Simulation summary

[DFT (r2SCAN)] amorphous In-Zn-O with In:Zn = 1:2, Zn atom (bonded to 4 O; 3.96 Å from the defect) at an O vacancy holding one H (charge -1; as H on metal; the missing O was bonded to 2 In and 2 Zn; nearest metals Zn at 1.9 Å, In at 1.9 Å, Zn at 2.4 Å, In at 2.6 Å and Zn at 3.0 Å) (remark: not checked against measurements; a learned potential made the glass; it may ionize in a larger cell; metals trap two of the electrons, and in HSE06 such forms are almost never as stable as charge +1; without the cell's charged background, about 0.2 eV higher per unit of positive charge; with the core hole its sign may differ): initial-state Zn 1s core-level binding energy shift relative to the Zn average in the defect-free film = -0.05 eV, Zn 1s BE shift (initial state only, same atom, defective minus pristine) = -0.02 eV
[DFT (r2SCAN)] amorphous In-Zn-O with In:Zn = 1:5, Zn atom (bonded to 4 O; 2.86 Å from the defect) at interstitial H (charge +1; as a hydroxyl; nearest metals Zn at 2.2 Å, Zn at 2.3 Å, Zn at 2.5 Å, Zn at 2.8 Å and Zn at 2.9 Å) (remark: not checked against measurements; a learned potential made the glass; without the cell's charged background, about 0.2 eV higher per unit of positive charge; with the core hole its sign may differ): initial-state Zn 1s core-level binding energy shift relative to the Zn average in the defect-free film = 0.50 eV, Zn 1s BE shift (initial state only, same atom, defective minus pristine) = 0.19 eV
[DFT (r2SCAN)] amorphous InGaZnO4 (a-InGaZnO4), Zn atom (bonded to 4 O; 3.27 Å from the defect) at an O vacancy with one H 2.2 Å away (charge -1; as H on metal; the missing O was bonded to 1 Ga and 2 Zn; the metals nearest to the vacant site are Zn at 1.6 Å, Ga at 1.7 Å, Zn at 1.7 Å, Zn at 2.7 Å and Zn at 3.3 Å) (remark: not checked against measurements; a learned potential made the glass; it may ionize in a larger cell; metals trap two of the electrons, and in HSE06 such forms are almost never as stable as charge +1; without the cell's charged background, about 0.2 eV higher per unit of positive charge; with the core hole its sign may differ): initial-state Zn 1s core-level binding energy shift relative to the Zn average in the defect-free film = -0.52 eV, Zn 1s BE shift (initial state only, same atom, defective minus pristine) = -0.13 eV
[DFT (r2SCAN)] amorphous In-Zn-O with In:Zn = 1:3, Zn atom (bonded to 4 O; 3.52 Å from the defect) (the higher in shift of 2 such) at interstitial H (charge -1; as a hydroxyl; nearest metals Zn at 2.2 Å, Zn at 2.4 Å, Zn at 2.5 Å, Zn at 2.5 Å and Zn at 2.6 Å) (remark: not checked against measurements; a learned potential made the glass; it may ionize in a larger cell; metals trap two of the electrons, and in HSE06 such forms are almost never as stable as charge +1; without the cell's charged background, about 0.2 eV higher per unit of positive charge; with the core hole its sign may differ): initial-state Zn 1s core-level binding energy shift relative to the Zn average in the defect-free film = 0.21 eV, Zn 1s BE shift (initial state only, same atom, defective minus pristine) = -0.32 eV
[DFT (r2SCAN)] amorphous In-Zn-O with In:Zn = 2:1, Zn atom (bonded to 4 O; to 5 O without the defect; 2.46 Å from the defect) at an O vacancy holding two H (charge 0; as two H on metals; the missing O was bonded to 3 In and 1 Zn; nearest metals In at 2.0 Å, In at 2.1 Å, In at 2.4 Å, Zn at 2.7 Å and In at 3.3 Å) (remark: not checked against measurements; a learned potential made the glass; with the core hole its sign may differ): initial-state Zn 1s core-level binding energy shift relative to the Zn average in the defect-free film = -0.14 eV, Zn 1s BE shift (initial state only, same atom, defective minus pristine) = 0.12 eV
[DFT (r2SCAN)] amorphous Ga-Zn-O with Ga:Zn = 1:2, Zn atom (bonded to 4 O; to 5 O without the defect; 3.29 Å from the defect) at an O vacancy (charge +2; the missing O was bonded to 1 Ga and 3 Zn; nearest metals Zn at 2.1 Å, Zn at 2.3 Å, Zn at 2.5 Å, Ga at 3.1 Å and Zn at 3.3 Å) (remark: not checked against measurements; a learned potential made the glass; includes a lasting rearrangement of the glass; without the cell's charged background, about 0.2 eV higher per unit of positive charge; with the core hole its sign may differ): initial-state Zn 1s core-level binding energy shift relative to the Zn average in the defect-free film = 0.36 eV, Zn 1s BE shift (initial state only, same atom, defective minus pristine) = 0.33 eV
[DFT (r2SCAN)] amorphous Ga-Zn-O with Ga:Zn = 1:5, Zn atom (bonded to 4 O; 3.42 Å from the defect) at an O vacancy (charge +2; the missing O was bonded to 4 Zn; nearest metals Zn at 2.1 Å, Zn at 2.6 Å, Zn at 2.7 Å, Zn at 2.8 Å and Zn at 3.4 Å) (remark: not checked against measurements; a learned potential made the glass; without the cell's charged background, about 0.2 eV higher per unit of positive charge; with the core hole its sign may differ): initial-state Zn 1s core-level binding energy shift relative to the Zn average in the defect-free film = -0.25 eV, Zn 1s BE shift (initial state only, same atom, defective minus pristine) = -0.17 eV
[DFT (r2SCAN)] amorphous In-Ga-Zn-O (In:Ga:Zn = 1:2:1), Zn atom (bonded to 4 O; 3.84 Å from the defect) at an O vacancy holding one H (charge +1; as H on metal; the missing O was bonded to 1 In and 2 Ga; nearest metals Ga at 1.6 Å, Ga at 2.8 Å, In at 2.8 Å, In at 2.9 Å and Zn at 3.2 Å) (remark: not checked against measurements; a learned potential made the glass; without the cell's charged background, about 0.2 eV higher per unit of positive charge; with the core hole its sign may differ): initial-state Zn 1s core-level binding energy shift relative to the Zn average in the defect-free film = 0.11 eV, Zn 1s BE shift (initial state only, same atom, defective minus pristine) = -0.02 eV
[DFT (r2SCAN)] amorphous In-Ga-Zn-O (In:Ga:Zn = 2:1:3), Zn atom (bonded to 4 O; 3.93 Å from the defect) at an O vacancy holding two H (charge 0; as two H on metals; the missing O was bonded to 1 Ga and 3 Zn; nearest metals Zn at 1.9 Å, Zn at 2.0 Å, Zn at 2.5 Å, Ga at 3.2 Å and Zn at 3.3 Å) (remark: not checked against measurements; a learned potential made the glass; with the core hole its sign may differ): initial-state Zn 1s core-level binding energy shift relative to the Zn average in the defect-free film = 0.12 eV, Zn 1s BE shift (initial state only, same atom, defective minus pristine) = -0.07 eV
[DFT (r2SCAN)] amorphous Ga-Zn-O with Ga:Zn = 1:1, Zn atom (bonded to 4 O; 3.91 Å from the defect) at interstitial H (charge -1; as H on metal; nearest metals Zn at 1.6 Å, Zn at 1.6 Å, Ga at 2.7 Å, Ga at 3.0 Å and Ga at 3.4 Å) (remark: not checked against measurements; a learned potential made the glass; usually not the lowest form at this charge; includes a lasting rearrangement of the glass; without the cell's charged background, about 0.2 eV higher per unit of positive charge; with the core hole its sign may differ): initial-state Zn 1s core-level binding energy shift relative to the Zn average in the defect-free film = -0.38 eV, Zn 1s BE shift (initial state only, same atom, defective minus pristine) = -0.02 eV
[DFT (r2SCAN)] amorphous In-Ga-Zn oxide (In:Ga:Zn = 1:3:6), Zn atom (bonded to 4 O and 1 H; to 4 O without the defect; 1.88 Å from the defect) at interstitial H (charge -1; as H on metal; nearest metals Zn at 1.6 Å, Zn at 1.9 Å, Zn at 2.7 Å, Ga at 2.9 Å and Zn at 3.3 Å) (remark: not checked against measurements; a learned potential made the glass; usually not the lowest form at this charge; includes a lasting rearrangement of the glass; without the cell's charged background, about 0.2 eV higher per unit of positive charge; with the core hole its sign may differ): initial-state Zn 1s core-level binding energy shift relative to the Zn average in the defect-free film = 0.10 eV, Zn 1s BE shift (initial state only, same atom, defective minus pristine) = -0.13 eV